Calculated properties

Ga2In2BAs5 (space group #8), Te incorporated on the As sublattice (Te(As)) (site 2 of 5), sublattice concentration 1/15
functional: GGA-PBEsol
substitution energy: 0.79 eV

AlInZnZr (space group #47), Co incorporated on the Zn sublattice (Co(Zn)), sublattice concentration 1/8
functional: r2SCAN meta-GGA
substitution energy: 0.41 eV

ordered Ta0.5Nb0.5W2 (space group #164), (11-20) face, thickness t = 6.8 Å
functional: MACE-MPA-0 (machine-learned potential)
surface formation energy: 2.96 J/m²

NiCo5 (space group #189), (10-10) face, thickness t = 11.1 Å
functional: BEEF-vdW
magnetization M: 1.53 Bohr magnetons per atom

Al2Ru4TaTi (space group #123), neutral missing Ti atom (V(Ti)), pure-element reservoirs, 32-atom supercell
functional: GGA-PBEsol
formation energy E_f: 5.06 eV

Sn6Cu5Co (space group #148), Mn incorporated on the Cu sublattice (Mn(Cu)) (site 1 of 3), sublattice concentration 1/20
functional: r2SCAN meta-GGA
unit-cell parameter a: 7.089 Å
lattice parameter c: 15.15 Å
average of the 8 shortest interatomic distances from the doping site: 2.684 Å
relative change in mean atomic volume: 0.592 %

AgZr2S4 (space group #227), Cl incorporated on the S sublattice (Cl(S)), sublattice concentration 1/32
functional: r2SCAN+D3(BJ)-ATM
substitution energy: 0.27 eV

Pd3Pt4Sb (space group #139), (1 0 0) face, thickness t = 7.9 Å
functional: PET-OMat-S (machine-learned potential)
surface formation energy: 1.40 J/m²

InNb3 (space group #223), Ni incorporated on the In sublattice (Ni(In)), sublattice concentration 1/8
functional: GGA-PBEsol
substitution energy: 0.04 eV

CoIr (space group #62), (1 0 0) face, thickness t = 9.1 Å
functional: GGA-PBEsol
workfunction: 5.23 eV

CoNbTe2 (space group #156), neutral Co-on-Nb antisite (Co(Nb)), pure-element reservoirs, 36-atom supercell
functional: MACE-MPA-0 (machine-learned potential)
remark: doubtful: it includes the strain energy of another functional's geometry
formation energy E_f: 1.10 eV

Cd2Rb2SSe2 (space group #12), (1 1 0) face, thickness t = 12.2 Å
functional: AM05
EA: 1.94 eV

ordered Hf1.5Zr0.5Pt2GaBi (space group #5)
functional: GGA-PBEsol
hole effective mass (harmonic mean over directions): 0.398 m₀
enthalpy of mixing ΔH_mix from the I-42d end members Zr2Pt2GaBi and Hf2Pt2GaBi: -0.440 meV atom⁻¹

GaBNP (space group Pmc21), neutral N vacancy, 32-atom cell
functional: r2SCAN meta-GGA
displacement d_max of the most displaced host atom: 0.573 Å

Al5Ni3Ru2 (space group #65)
functional: PET-OMat-S (machine-learned potential)
lowest optical phonon frequency at Γ (imaginary shown as negative): 95.23 1/cm

Na3B20 (space group Cmmm), neutral B vacancy (site 4 of 6), 46-atom cell, B-rich
functional: GGA-PBEsol
formation energy E_f: 3.44 eV

double perovskite DyBa2SbO6
functional: MS0
formation energy from the elements: -2.82 eV/atom

ordered Rb0.8K0.2F (space group #87), (1 0 0) face, thickness t = 8.8 Å
functional: HISS
EA: 0.51 eV

Nb8W (space group I4/mmm), (110) surface, 13.8 Å film
functional: PET-OMAD-S (machine-learned potential)
surface formation energy: 2.15 J/m²

Rh5NbScZr5 (space group #1), far configuration
functional: r2SCAN+SOC
remark: doubtful: it includes the strain energy of another functional's geometry
pair interaction energy (negative = attractive): -0.123 eV

HfZrO4 (space group Pmn21)
functional: r2SCAN+rVV10
lowest photon energy hν with α ≥ 10 μm⁻¹: 5.312 eV
optical reflectance for 589 nm light: 16.77 %
n(589 nm): 2.387
extinction coefficient at 589 nm: 0.000
n(193 nm): 3.199
extinction coefficient at 193 nm: 0.927

Ga2Co3Fe (space group #123), (1 1 0) face, thickness t = 8.0 Å
functional: r2SCAN meta-GGA
DOS near E_F (about ±0.2 eV): 0.509 states/eV per atom
spin polarization around the Fermi energy: -26.74 %
largest local spin magnetic moment μ_spin: 3.064 μ_B

GaInLaCa (space group #216)
functional: r2SCAN meta-GGA
theoretical E_gap: 0.00 eV

Co6BSn2 (space group #225), (1 1 1) face, thickness t = 4.3 Å
functional: HSE06 hybrid DFT
workfunction: 4.38 eV